{"formula": "RhSi (rhodium silicide)", "sg": "Pnma, #62", "case": "silicon-site lanthanum, Δμ_i ≤ 0 and vacancy E_f ≥ 0 as the only bounds on the rich limits, no limits from other compounds", "xc": "optB86b-vdW on r2SCAN geometries", "remark": "not checked against measurements; may not be converged with the cell's size", "defect formation energy of dissolved La, Rh-rich chemical potentials, bulk La reference [eV]": 1.11, "defect formation energy of dissolved La, Si-rich chemical potentials, bulk La reference [eV]": 2.68}
{"formula": "TiC (titanium carbide)", "sg": "Fm-3m, #225", "case": "carbon-site bismuth, Δμ_i ≤ 0 and vacancy E_f ≥ 0 as the only bounds on the rich limits, no limits from other compounds", "xc": "RPBE on r2SCAN geometries", "remark": "not checked against measurements", "defect formation energy of dissolved Bi, Ti-rich chemical potentials, bulk Bi reference [eV]": 7.47, "defect formation energy of dissolved Bi, C-rich chemical potentials, bulk Bi reference [eV]": 7.97}
{"formula": "TiSi2 (titanium disilicide)", "sg": "Cmcm, #63", "case": "silicon-site iron, most stable of the symmetry-inequivalent sites, chemical-potential limits from the pure elements or the onset of spontaneous vacancies, other compounds neglected", "xc": "PBEsol on r2SCAN geometries", "remark": "not checked against measurements", "defect formation energy of dissolved Fe, Ti-rich chemical potentials, bulk Fe reference [eV]": -0.19, "defect formation energy of dissolved Fe, Si-rich chemical potentials, bulk Fe reference [eV]": 0.81}
{"formula": "additional gallium atom in the amorphous WO3 matrix", "case": "q = +3, midgap Fermi level, mean over the most stable site in each supercell", "xc": "HSE06 on r2SCAN geometries", "remark": "not checked against measurements; a learned potential made the glass; the glass settled further in some cells", "E_sol (ref. free Ga atom) [eV]": -8.84}